optB88-vdW//r²SCAN+rVV10 predicts that the reaction O-[C4H12NSi]* + MoOCl4 → O-MoCl4(O[C4H12NSi])* at a full inhibitor layer of bis(dimethylamino)dimethylsilane (bound by SiMe2(NMe2)2 + H* → SiC4H12N* + C2H7N; 2.1 per nm²) on amorphous SiO2 with 4.1 OH per nm² (1.45 nm² cell) (remark: not checked against measurements; one patch of a glass that a learned potential made; the adsorbed precursor is ionized, so this holds only at about one per cell; the slab has a lower form) has an activation barrier from the adsorbed state of 2.23 eV. r²SCAN+rVV10 gives the reaction SiH3* → SiH2* + H* (decomposition of an adsorbed fragment; the group's H moves to a surface Si atom that is three or more bonds from its site, and its Si atom bonds to a surface Si atom that is two bonds from its site) at the two atoms of one dimer (Si-SiH3 and Si-H) on otherwise clean Si(001)-2×1 (2.36 nm² cell) (remark: this method missed its lab check on barriers; a bare dimer is flat rather than buckled in some state; a spin crossing wasn't calculated) an activation energy of 0.93 eV and a reverse barrier of 1.64 eV.